Relaxed structures from a DFT study of Sn on Ge's site next to a vacancy of Ge in Ge (Fd-3m)

They can include metastable forms and reference structures, such as a clean host or a free molecule. Learned potentials proposed many of the starting structures, and made any amorphous part.

A periodic cell (Ge254Sn, charge -2), relaxed in HSE06:
255
Lattice="-11.372 11.372 11.372 11.372 -11.372 11.372 11.372 11.372 -11.372" pbc="T T T"
Ge 11.362 11.378 -8.532
Ge 7.111 7.108 -7.104
Ge 12.794 7.115 -7.116
Ge 9.947 9.949 -7.108
Ge 8.528 5.685 -5.686
Ge 14.213 5.698 -5.696
Ge 5.684 8.518 -5.67
Ge 11.37 8.533 -5.687
Ge 8.472 11.375 -5.743
Ge 4.265 7.096 -4.255
Ge 9.95 7.108 -4.264
Ge 7.106 9.949 -4.268
Ge 9.916 12.789 -4.298
Ge 7.088 15.617 -4.3
Ge 5.682 11.378 -2.852
Ge 11.353 11.375 -2.862
Ge 2.842 2.835 -2.837
Ge 8.531 2.844 -2.842
Ge 14.193 2.871 -2.844
Ge 5.684 5.678 -2.835
Ge 11.368 5.684 -2.847
Ge 8.527 8.533 -2.844
Ge 14.211 8.525 -2.841
Ge 1.416 1.419 -1.417
Ge 4.264 4.258 -1.414
Ge 9.933 4.275 -1.42
Ge 15.657 4.265 -1.45
Ge 1.421 7.108 -1.421
Ge 7.099 7.115 -1.42
Ge 12.796 7.096 -1.418
Ge 4.262 9.955 -1.426
Ge 9.951 9.95 -1.422
Ge 1.425 12.791 -1.426
Ge 7.108 12.798 -1.429
Ge 4.269 15.637 -1.429
Ge 1.421 18.48 -1.422
Ge 12.972 1.452 -1.242
Ge 8.55 0.01 0.01
Ge 16.878 2.664 -0.031
Ge 5.69 2.838 0.002
Ge 11.371 2.871 -0.021
Ge 2.839 5.684 0.003
Ge 8.518 5.698 -0.002
Ge 14.207 5.654 -0.007
Ge 5.678 8.535 0
Ge 11.373 8.525 -0.003
Ge 2.839 11.369 0
Ge 8.527 11.375 -0.004
Ge 0.006 14.207 0
Ge 5.695 14.224 -0.002
Ge 2.846 17.056 -0.004
Sn 14.925 0.711 0.71
Ge 1.416 -1.417 1.419
Ge 4.264 1.424 1.424
Ge 9.981 1.428 1.429
Ge 21.3 1.411 1.411
Ge 18.367 4.152 1.364
Ge 1.414 4.265 1.427
Ge 7.11 4.263 1.424
Ge 12.765 4.265 1.443
Ge 4.26 7.109 1.425
Ge 9.938 7.117 1.423
Ge 15.625 7.086 1.411
Ge 1.411 9.941 1.423
Ge 7.1 9.958 1.422
Ge -1.421 12.79 1.425
Ge 4.267 12.796 1.421
Ge 1.428 15.63 1.422
Ge -1.412 18.468 1.423
Ge 12.972 -1.243 1.452
Ge 16.878 -0.032 2.663
Ge 14.183 2.663 2.664
Ge 2.842 -2.837 2.835
Ge 8.531 -2.842 2.844
Ge 5.69 0.002 2.838
Ge 8.54 2.84 2.84
Ge 19.845 2.817 2.817
Ge 17.032 5.631 2.817
Ge 5.685 5.685 2.843
Ge 11.361 5.702 2.842
Ge 8.521 8.537 2.842
Ge 14.22 8.519 2.84
Ge 5.681 11.374 2.847
Ge -2.845 14.214 2.843
Ge 2.844 14.21 2.847
Ge 0.007 17.05 2.842
Ge -2.827 19.89 2.842
Ge 14.193 -2.844 2.871
Ge 11.371 -0.022 2.871
Ge 2.841 2.852 2.853
Ge -0.016 5.681 2.851
Ge -2.849 8.513 2.852
Ge 2.837 8.528 2.85
Ge -0.002 11.366 2.85
Ge 18.367 1.363 4.152
Ge -1.457 4.245 4.245
Ge 15.578 4.152 4.152
Ge 4.264 -1.414 4.258
Ge 9.933 -1.42 4.275
Ge 15.657 -1.45 4.265
Ge 1.414 1.426 4.265
Ge 7.11 1.424 4.263
Ge 12.765 1.443 4.265
Ge 4.26 4.283 4.283
Ge 9.951 4.268 4.268
Ge 1.412 7.112 4.28
Ge 7.102 7.108 4.266
Ge 12.792 7.104 4.263
Ge -1.417 9.942 4.28
Ge 4.258 9.953 4.274
Ge 9.957 9.951 4.256
Ge -4.247 12.789 4.283
Ge 1.424 12.787 4.274
Ge 7.105 12.796 4.268
Ge -1.421 15.632 4.266
Ge 4.267 15.635 4.268
Ge 17.032 2.817 5.631
Ge 14.218 5.629 5.629
Ge 8.528 -5.687 5.685
Ge 14.213 -5.696 5.698
Ge 5.684 -2.835 5.679
Ge 11.368 -2.847 5.685
Ge 2.839 0.003 5.685
Ge 8.518 -0.002 5.698
Ge 14.207 -0.007 5.655
Ge 5.685 2.843 5.685
Ge 11.361 2.842 5.702
Ge -0.016 2.851 5.681
Ge -2.847 5.682 5.682
Ge 2.846 5.719 5.719
Ge 8.527 5.685 5.686
Ge -5.678 8.513 5.681
Ge 0.018 8.548 5.721
Ge 5.686 8.53 5.689
Ge 11.376 8.528 5.685
Ge -2.81 11.376 5.719
Ge 2.853 11.382 5.708
Ge 8.54 11.37 5.676
Ge -5.687 14.214 5.685
Ge 0 14.216 5.689
Ge 5.682 14.212 5.697
Ge 7.111 -7.104 7.109
Ge 12.794 -7.116 7.115
Ge 4.265 -4.255 7.096
Ge 9.95 -4.264 7.108
Ge 1.421 -1.422 7.108
Ge 7.099 -1.421 7.115
Ge 12.796 -1.419 7.096
Ge 4.26 1.425 7.109
Ge 9.938 1.423 7.117
Ge 15.626 1.411 7.086
Ge 1.412 4.28 7.112
Ge 7.102 4.265 7.108
Ge 12.792 4.263 7.104
Ge -1.418 7.111 7.111
Ge 9.951 7.108 7.108
Ge 15.632 7.074 7.074
Ge -4.25 9.942 7.112
Ge 7.118 9.951 7.091
Ge -7.105 12.79 7.109
Ge 4.271 12.8 7.139
Ge -4.264 15.632 7.108
Ge 1.422 15.647 7.091
Ge 4.26 7.164 7.164
Ge 1.446 9.976 7.162
Ge -1.366 12.79 7.164
Ge 5.684 -5.67 8.518
Ge 11.37 -5.687 8.533
Ge 8.527 -2.844 8.533
Ge 14.211 -2.842 8.526
Ge 5.678 -0.001 8.535
Ge 11.373 -0.003 8.526
Ge 2.837 2.85 8.528
Ge 8.521 2.841 8.537
Ge 14.22 2.839 8.52
Ge -2.849 2.851 8.513
Ge -5.678 5.681 8.513
Ge 0.018 5.721 8.548
Ge 5.687 5.689 8.53
Ge 11.376 5.685 8.528
Ge -2.809 8.548 8.548
Ge 8.527 8.525 8.525
Ge 14.218 8.51 8.51
Ge -5.68 11.366 8.528
Ge 5.714 11.35 8.529
Ge 11.368 11.369 8.531
Ge 2.9 8.641 8.641
Ge 0.111 11.43 8.641
Ge 9.947 -7.109 9.949
Ge 7.106 -4.268 9.949
Ge 1.411 1.423 9.941
Ge -1.417 4.28 9.942
Ge -4.25 7.112 9.942
Ge -7.107 9.941 9.941
Ge 7.107 12.815 9.922
Ge 4.262 -1.426 9.955
Ge 9.951 -1.422 9.951
Ge 7.1 1.421 9.958
Ge 4.258 4.274 9.954
Ge 9.957 4.256 9.952
Ge 7.118 7.091 9.952
Ge 1.446 7.162 9.976
Ge -1.367 9.976 9.976
Ge 9.938 9.953 9.954
Ge -4.256 12.787 9.954
Ge 4.295 10.13 10.13
Ge 11.362 -8.533 11.378
Ge 8.472 -5.743 11.375
Ge 5.682 -2.853 11.378
Ge 11.353 -2.862 11.376
Ge 2.839 0 11.369
Ge 8.527 -0.004 11.375
Ge -0.002 2.85 11.367
Ge 5.681 2.847 11.374
Ge -2.81 5.719 11.376
Ge 2.853 5.707 11.382
Ge 8.54 5.676 11.371
Ge -5.68 8.528 11.367
Ge 5.713 8.528 11.35
Ge 11.368 8.53 11.369
Ge 0.111 8.64 11.43
Ge -8.53 11.369 11.369
Ge 8.497 11.365 11.365
Ge 9.916 -4.298 12.789
Ge 1.425 -1.426 12.791
Ge 7.108 -1.429 12.799
Ge -1.421 1.425 12.79
Ge 4.267 1.421 12.796
Ge -4.247 4.283 12.79
Ge 1.424 4.274 12.787
Ge 7.105 4.267 12.796
Ge -7.105 7.109 12.79
Ge 4.271 7.139 12.801
Ge -1.366 7.163 12.79
Ge 7.107 9.922 12.815
Ge -4.256 9.953 12.787
Ge 0.006 -0.001 14.207
Ge 5.695 -0.002 14.225
Ge -2.845 2.843 14.215
Ge 2.844 2.847 14.21
Ge -5.687 5.685 14.215
Ge 0 5.689 14.216
Ge 5.682 5.697 14.212
Ge 7.088 -4.3 15.617
Ge 4.269 -1.429 15.637
Ge 1.429 1.421 15.63
Ge -1.421 4.265 15.632
Ge 4.267 4.267 15.635
Ge -4.264 7.108 15.632
Ge 1.422 7.091 15.647
Ge 2.846 -0.004 17.056
Ge 0.007 2.841 17.051
Ge 1.421 -1.422 18.48
Ge -1.412 1.423 18.468
Ge -2.827 2.842 19.89

A periodic cell (Ge254Sn, charge -1, net moment 1 μB), relaxed in r2SCAN:
255
Lattice="-11.352 11.352 11.352 11.352 -11.352 11.352 11.352 11.352 -11.352" pbc="T T T"
Ge 11.349 11.351 -8.513
Ge 12.772 7.096 -7.095
Ge 9.923 9.937 -7.092
Ge 8.518 5.672 -5.674
Ge 14.193 5.676 -5.678
Ge 5.691 8.517 -5.683
Ge 11.348 8.517 -5.678
Ge 8.485 11.353 -5.686
Ge 7.091 4.259 -4.254
Ge 9.937 7.09 -4.258
Ge 9.914 12.763 -4.265
Ge 6.989 15.505 -4.311
Ge 4.255 7.121 -4.244
Ge 7.09 9.918 -4.245
Ge 5.509 11.322 -2.981
Ge 8.463 14.168 -2.863
Ge 5.655 16.98 -2.862
Ge 8.512 2.837 -2.838
Ge 14.19 2.835 -2.835
Ge 5.671 5.684 -2.839
Ge 11.356 5.672 -2.838
Ge 2.807 8.51 -2.807
Ge 8.522 8.508 -2.834
Ge 6.993 12.727 -1.517
Ge 4.214 15.51 -1.515
Ge 7.111 1.416 -1.401
Ge 12.772 1.413 -1.415
Ge 18.446 1.422 -1.42
Ge 4.258 4.259 -1.418
Ge 9.931 4.254 -1.42
Ge 15.611 4.257 -1.42
Ge 1.415 7.075 -1.403
Ge 7.094 7.096 -1.416
Ge 12.77 7.102 -1.427
Ge 4.267 9.901 -1.413
Ge 9.929 9.935 -1.42
Ge 1.421 18.444 -1.421
Ge 8.544 0.001 0.03
Ge 14.198 0.009 0.015
Ge 0.008 2.838 -0.008
Ge 5.676 2.836 0
Ge 11.353 2.838 0
Ge 17.028 2.839 0.004
Ge 2.835 5.664 0.014
Ge 8.514 5.674 0.001
Ge 14.19 5.687 -0.01
Ge 5.677 8.502 0.02
Ge 11.351 8.518 0
Ge 2.829 11.341 -0.016
Ge 8.462 11.353 -0.047
Ge -0.01 14.192 0.018
Ge 5.655 14.169 -0.04
Ge 2.838 16.979 -0.046
Ge 0.002 19.866 0
Ge 1.42 -1.419 1.42
Ge 7.109 -1.427 1.425
Ge 4.259 1.416 1.421
Ge 15.616 1.43 1.436
Ge 1.418 4.248 1.428
Ge 7.095 4.253 1.42
Ge 12.768 4.268 1.4
Ge -1.421 7.094 1.423
Ge 4.255 7.084 1.429
Ge 9.932 7.097 1.418
Ge 1.418 9.932 1.415
Ge 7.093 9.933 1.419
Ge -1.429 12.769 1.428
Ge 4.247 12.762 1.404
Ge 9.902 12.77 1.39
Ge 1.419 15.607 1.419
Ge 7.08 15.595 1.393
Ge -1.418 18.446 1.418
Ge 4.257 18.417 1.391
Ge 12.791 -1.398 1.459
Ge 9.983 1.418 1.467
Ge 19.863 -2.838 2.837
Ge 5.681 -0.005 2.837
Ge 17.056 -0.006 2.834
Ge -2.821 2.841 2.824
Ge 2.837 2.83 2.845
Ge 8.517 2.836 2.84
Ge 14.179 2.87 2.833
Ge -0.001 5.675 2.843
Ge 5.675 5.668 2.847
Ge 11.351 5.675 2.835
Ge -2.839 8.514 2.843
Ge 2.835 8.514 2.839
Ge 8.514 8.517 2.84
Ge 14.188 8.512 2.838
Ge 0 11.349 2.839
Ge 5.673 11.358 2.834
Ge 11.334 11.355 2.821
Ge -2.845 14.19 2.846
Ge 2.844 14.188 2.835
Ge 0.002 17.029 2.84
Ge 2.84 19.85 2.822
Ge 8.545 -2.822 2.855
Ge 14.231 -2.74 2.934
Ge 11.452 0.044 2.936
Ge 4.259 -1.428 4.249
Ge 18.448 1.449 4.23
Ge 15.638 4.261 4.227
Ge 7.11 -4.251 4.252
Ge 12.791 -4.209 4.282
Ge 9.982 -1.398 4.282
Ge 1.415 1.416 4.262
Ge 7.102 1.413 4.261
Ge -1.422 4.257 4.256
Ge 4.255 4.251 4.264
Ge 9.923 4.263 4.254
Ge -4.258 7.093 4.256
Ge 1.417 7.094 4.259
Ge 7.09 7.098 4.258
Ge 12.774 7.087 4.258
Ge -1.42 9.932 4.259
Ge 4.255 9.936 4.255
Ge 9.933 9.934 4.257
Ge -4.263 12.77 4.263
Ge 1.421 12.77 4.255
Ge 7.096 12.776 4.253
Ge -1.416 15.605 4.258
Ge 4.262 15.611 4.253
Ge -4.253 18.438 4.254
Ge 15.64 -1.261 4.397
Ge 12.936 1.449 4.4
Ge 14.197 -5.658 5.685
Ge 8.545 -5.644 5.681
Ge 5.682 -2.838 5.672
Ge 11.456 -2.734 5.73
Ge 2.837 -0.003 5.674
Ge 8.532 0.008 5.685
Ge 16.853 2.669 5.653
Ge -0.009 2.835 5.681
Ge 5.678 2.834 5.677
Ge 11.355 2.853 5.665
Ge -2.892 5.623 5.677
Ge 2.834 5.674 5.68
Ge 8.509 5.681 5.678
Ge 14.191 5.65 5.664
Ge -5.679 8.506 5.681
Ge -0.019 8.496 5.679
Ge 5.67 8.517 5.678
Ge 11.355 8.512 5.673
Ge -2.841 11.348 5.68
Ge 2.834 11.349 5.678
Ge 8.513 11.355 5.674
Ge 0.002 14.185 5.678
Ge 5.685 14.2 5.676
Sn 14.898 0.709 6.385
Ge 7.112 -7.077 7.093
Ge 12.773 -7.087 7.091
Ge 4.26 -4.255 7.092
Ge 9.985 -4.205 7.094
Ge 1.415 -1.415 7.094
Ge 7.103 -1.416 7.091
Ge 12.944 -1.25 7.119
Ge 4.257 1.422 7.098
Ge 9.96 1.418 7.105
Ge 1.412 4.257 7.099
Ge 7.097 4.254 7.098
Ge 12.755 4.254 7.102
Ge -1.452 7.063 7.091
Ge 4.253 7.095 7.097
Ge 9.928 7.099 7.093
Ge 15.6 7.077 7.086
Ge -4.258 9.927 7.1
Ge 1.408 9.923 7.096
Ge 7.091 9.937 7.093
Ge -7.092 12.771 7.098
Ge -1.42 12.767 7.098
Ge 4.259 12.774 7.094
Ge 1.423 15.606 7.094
Ge 14.158 2.68 8.374
Ge 8.514 -8.513 8.512
Ge 14.192 -8.511 8.51
Ge 5.676 -5.675 8.512
Ge 11.351 -5.674 8.516
Ge 2.838 -2.832 8.508
Ge 8.516 -2.838 8.515
Ge -0.008 0.006 8.511
Ge 5.679 0.002 8.509
Ge 11.349 -0.03 8.541
Ge 2.835 2.847 8.523
Ge 8.522 2.833 8.512
Ge -0.016 5.67 8.519
Ge 5.674 5.674 8.514
Ge 11.347 5.685 8.518
Ge -8.508 8.507 8.511
Ge -2.844 8.499 8.52
Ge 2.832 8.512 8.519
Ge 8.51 8.518 8.514
Ge -5.667 11.35 8.523
Ge -0.003 11.346 8.519
Ge 5.673 11.352 8.517
Ge 9.933 -7.095 9.929
Ge 7.095 -4.256 9.929
Ge 4.256 -1.411 9.927
Ge 9.915 -1.423 9.947
Ge 1.412 1.424 9.934
Ge 7.097 1.42 9.933
Ge 12.742 1.425 9.938
Ge -1.452 4.24 9.916
Ge 4.253 4.273 9.95
Ge 9.934 4.256 9.935
Ge -4.274 7.064 9.917
Ge 1.409 7.098 9.944
Ge 7.092 7.094 9.931
Ge -7.091 9.927 9.935
Ge -1.417 9.925 9.944
Ge 4.25 9.935 9.937
Ge 9.939 9.933 9.926
Ge -9.926 12.771 9.927
Ge 8.514 -5.675 11.349
Ge 5.675 -2.829 11.344
Ge -0.015 2.845 11.347
Ge -2.842 5.672 11.349
Ge -5.668 8.501 11.347
Ge 8.522 11.353 11.343
Ge 11.346 -2.844 11.355
Ge 2.835 0.003 11.35
Ge 8.503 -0.002 11.365
Ge 5.674 2.838 11.352
Ge 2.837 5.705 11.381
Ge 8.511 5.676 11.353
Ge 0.013 8.528 11.378
Ge 5.675 8.516 11.353
Ge -8.511 11.35 11.351
Ge 9.943 -9.931 12.759
Ge 7.1 -7.089 12.768
Ge 4.258 -4.246 12.758
Ge 1.418 -1.417 12.771
Ge 7.086 -1.419 12.779
Ge 4.253 1.421 12.773
Ge 1.41 4.27 12.776
Ge 7.091 4.257 12.771
Ge -1.416 7.098 12.775
Ge 4.255 7.144 12.818
Ge 7.104 9.931 12.754
Ge 5.678 -5.656 14.175
Ge 5.668 0 14.196
Ge -2.842 2.846 14.179
Ge 2.832 2.843 14.189
Ge -5.668 5.673 14.179
Ge 0.015 5.707 14.207
Ge 5.673 5.679 14.192
Ge 4.254 -1.422 15.614
Ge 1.409 1.421 15.601
Ge -1.414 4.272 15.604
Ge 4.25 4.263 15.613
Ge 2.834 0 17.026
Ge -0.001 2.844 17.024
Ge 5.672 2.841 17.029
Ge 1.422 -1.422 18.447
Ge -1.418 1.422 18.444
Ge 0.004 0.001 19.86

A periodic cell (Ge254Sn, charge -2), relaxed in r2SCAN:
255
Lattice="-11.352 11.352 11.352 11.352 -11.352 11.352 11.352 11.352 -11.352" pbc="T T T"
Ge 11.342 11.358 -8.517
Ge 7.098 7.097 -7.091
Ge 12.772 7.102 -7.103
Ge 9.929 9.932 -7.096
Ge 8.513 5.675 -5.676
Ge 14.188 5.688 -5.685
Ge 5.674 8.503 -5.66
Ge 11.35 8.518 -5.677
Ge 8.46 11.355 -5.73
Ge 9.933 7.096 -4.256
Ge 7.093 9.932 -4.26
Ge 9.901 12.767 -4.288
Ge 7.076 15.59 -4.291
Ge 4.258 7.083 -4.247
Ge 11.334 11.355 -2.855
Ge 2.837 2.83 -2.831
Ge 8.516 2.839 -2.837
Ge 14.167 2.865 -2.837
Ge 5.674 5.669 -2.83
Ge 11.348 5.674 -2.842
Ge 8.513 8.518 -2.839
Ge 14.187 8.51 -2.836
Ge 5.672 11.358 -2.847
Ge 1.414 1.417 -1.414
Ge 4.257 4.25 -1.411
Ge 9.916 4.267 -1.417
Ge 15.631 4.256 -1.446
Ge 1.419 7.096 -1.419
Ge 7.086 7.102 -1.417
Ge 12.774 7.083 -1.415
Ge 4.255 9.938 -1.423
Ge 9.933 9.933 -1.419
Ge 1.423 12.769 -1.423
Ge 7.095 12.776 -1.426
Ge 4.261 15.61 -1.426
Ge 1.418 18.448 -1.419
Ge 12.944 1.447 -1.245
Ge 8.535 0.01 0.01
Ge 16.853 2.664 -0.027
Ge 5.68 2.833 0.002
Ge 11.352 2.865 -0.022
Ge 14.183 5.644 -0.006
Ge 2.834 5.675 0.003
Ge 8.504 5.688 -0.001
Ge 5.668 8.52 0
Ge 11.353 8.51 -0.003
Ge 2.835 11.349 0
Ge 8.512 11.355 -0.003
Ge 0.006 14.182 0
Ge 5.684 14.199 -0.001
Ge 2.841 17.027 -0.003
Sn 14.899 0.709 0.709
Ge 1.414 -1.414 1.417
Ge 12.944 -1.245 1.447
Ge 4.257 1.422 1.422
Ge 9.964 1.425 1.426
Ge 21.263 1.409 1.409
Ge 18.338 4.149 1.363
Ge 1.412 4.258 1.424
Ge 7.098 4.255 1.422
Ge 12.743 4.256 1.442
Ge 4.253 7.096 1.422
Ge 9.921 7.105 1.421
Ge 15.598 7.074 1.409
Ge 1.409 9.924 1.421
Ge 7.088 9.941 1.42
Ge -1.418 12.768 1.422
Ge 4.259 12.774 1.42
Ge 1.426 15.602 1.42
Ge -1.41 18.435 1.421
Ge 16.853 -0.027 2.664
Ge 14.162 2.664 2.664
Ge 2.837 -2.832 2.831
Ge 8.516 -2.837 2.84
Ge 5.68 0.002 2.834
Ge 2.836 2.847 2.847
Ge 8.526 2.835 2.835
Ge 19.812 2.813 2.813
Ge 17.002 5.622 2.813
Ge -0.016 5.671 2.846
Ge 5.675 5.675 2.838
Ge 11.341 5.692 2.836
Ge -2.843 8.499 2.846
Ge 2.832 8.513 2.845
Ge 8.506 8.522 2.837
Ge 14.195 8.505 2.835
Ge -0.002 11.347 2.845
Ge 5.671 11.354 2.843
Ge -2.84 14.19 2.838
Ge 2.839 14.185 2.843
Ge 0.008 17.021 2.837
Ge -2.823 19.855 2.836
Ge 14.167 -2.837 2.865
Ge 11.352 -0.022 2.865
Ge 18.338 1.362 4.149
Ge 15.552 4.149 4.149
Ge -1.454 4.238 4.239
Ge 9.939 9.934 4.249
Ge 4.257 -1.411 4.251
Ge 9.916 -1.418 4.268
Ge 15.631 -1.446 4.257
Ge 1.412 1.424 4.258
Ge 7.098 1.422 4.255
Ge 12.743 1.442 4.257
Ge 4.253 4.274 4.275
Ge 9.934 4.261 4.261
Ge 1.41 7.1 4.272
Ge 7.09 7.096 4.258
Ge 12.769 7.092 4.256
Ge -1.415 9.925 4.272
Ge 4.25 9.936 4.266
Ge -4.24 12.768 4.275
Ge 1.421 12.765 4.266
Ge 7.093 12.774 4.261
Ge -1.419 15.605 4.258
Ge 4.259 15.607 4.261
Ge 14.183 -0.007 5.644
Ge 17.002 2.813 5.622
Ge 14.192 5.622 5.622
Ge 8.513 -5.677 5.675
Ge 14.188 -5.686 5.688
Ge 5.674 -2.83 5.669
Ge 11.348 -2.842 5.675
Ge 2.834 0.003 5.675
Ge 8.504 -0.002 5.688
Ge -0.016 2.846 5.671
Ge 5.675 2.838 5.675
Ge 11.341 2.836 5.692
Ge -2.843 5.672 5.672
Ge 2.841 5.708 5.708
Ge 8.512 5.675 5.676
Ge -5.669 8.499 5.671
Ge 0.018 8.532 5.71
Ge 5.677 8.515 5.679
Ge 11.355 8.513 5.675
Ge -2.807 11.356 5.708
Ge 2.848 11.362 5.697
Ge 8.525 11.35 5.666
Ge -5.677 14.19 5.675
Ge 0 14.191 5.679
Ge 5.672 14.187 5.688
Ge 7.098 -7.091 7.097
Ge 12.772 -7.103 7.102
Ge 9.933 -4.257 7.096
Ge 4.258 -4.247 7.083
Ge 1.419 -1.419 7.096
Ge 7.086 -1.418 7.102
Ge 12.774 -1.416 7.083
Ge 4.253 1.422 7.096
Ge 9.921 1.421 7.105
Ge 15.598 1.409 7.074
Ge 1.41 4.272 7.1
Ge 7.09 4.258 7.096
Ge 12.769 4.256 7.092
Ge -1.416 7.099 7.099
Ge 4.253 7.149 7.149
Ge 9.933 7.095 7.096
Ge 15.604 7.063 7.064
Ge -4.243 9.925 7.1
Ge 7.105 9.934 7.079
Ge 1.443 9.958 7.149
Ge -7.092 12.768 7.096
Ge -1.366 12.768 7.149
Ge 4.263 12.777 7.127
Ge -4.257 15.605 7.096
Ge 1.42 15.619 7.079
Ge 5.674 -5.66 8.504
Ge 11.35 -5.677 8.518
Ge 8.513 -2.839 8.518
Ge 14.187 -2.836 8.51
Ge 5.668 0 8.521
Ge 11.353 -0.003 8.51
Ge -2.843 2.846 8.499
Ge 2.832 2.845 8.513
Ge 8.506 2.837 8.522
Ge 14.195 2.835 8.505
Ge -5.669 5.671 8.499
Ge 0.018 5.71 8.533
Ge 5.677 5.679 8.515
Ge 11.355 5.675 8.513
Ge -2.805 8.532 8.533
Ge 8.512 8.51 8.51
Ge 14.192 8.497 8.497
Ge -5.67 11.347 8.513
Ge 5.702 11.33 8.515
Ge 11.348 11.349 8.516
Ge 2.894 8.622 8.622
Ge 0.107 11.408 8.622
Ge 9.929 -7.096 9.932
Ge 7.093 -4.26 9.932
Ge 4.255 -1.424 9.938
Ge 9.933 -1.419 9.933
Ge 1.409 1.42 9.924
Ge 7.088 1.419 9.941
Ge 9.939 4.249 9.934
Ge -1.415 4.272 9.925
Ge 4.25 4.266 9.936
Ge -4.243 7.1 9.925
Ge 7.105 7.079 9.935
Ge -7.094 9.924 9.924
Ge 9.92 9.936 9.937
Ge -4.248 12.765 9.936
Ge 7.094 12.793 9.906
Ge 1.443 7.149 9.958
Ge -1.366 9.958 9.958
Ge 4.284 10.107 10.107
Ge 2.835 -0.001 11.349
Ge -0.002 2.845 11.347
Ge -5.67 8.513 11.347
Ge 5.702 8.515 11.33
Ge 11.348 8.516 11.349
Ge -8.515 11.349 11.349
Ge 8.482 11.345 11.346
Ge 11.342 -8.517 11.358
Ge 8.46 -5.73 11.355
Ge 11.334 -2.855 11.355
Ge 5.672 -2.847 11.358
Ge 8.512 -0.003 11.355
Ge 5.671 2.842 11.354
Ge -2.807 5.708 11.356
Ge 2.847 5.697 11.362
Ge 8.525 5.666 11.351
Ge 0.107 8.622 11.409
Ge 9.901 -4.289 12.767
Ge 1.423 -1.424 12.769
Ge 7.095 -1.426 12.776
Ge -1.418 1.422 12.768
Ge 4.259 1.419 12.774
Ge -4.24 4.274 12.768
Ge 1.421 4.266 12.765
Ge 7.093 4.261 12.774
Ge -7.092 7.096 12.768
Ge -1.366 7.149 12.768
Ge 4.263 7.127 12.778
Ge -4.248 9.936 12.765
Ge 7.094 9.906 12.794
Ge 0.006 0 14.183
Ge 5.684 -0.002 14.199
Ge -2.84 2.838 14.19
Ge 2.839 2.842 14.185
Ge -5.677 5.675 14.19
Ge 0 5.679 14.192
Ge 5.672 5.688 14.187
Ge 7.076 -4.291 15.591
Ge 4.261 -1.426 15.61
Ge 1.426 1.419 15.603
Ge -1.419 4.258 15.605
Ge 4.259 4.261 15.607
Ge -4.257 7.096 15.605
Ge 1.42 7.079 15.619
Ge 2.841 -0.003 17.027
Ge 0.008 2.837 17.021
Ge 1.418 -1.419 18.448
Ge -1.41 1.421 18.435
Ge -2.823 2.836 19.856
